Calculated properties

We ran ωB97X-D3(BJ) on gaseous TeMeCl⁻ (doublet, anion of: chloro(methyl)tellurium) and found that its Te-C distance is 2.135 Å, its Te-Cl distance is 2.906 Å and its C-Te-Cl angle is 80 degrees.

We ran ωB97X-D3(BJ) on gaseous Te(CF3) (name: (trifluoromethyl)tellurium) and found that its Te-C distance is 2.159 Å.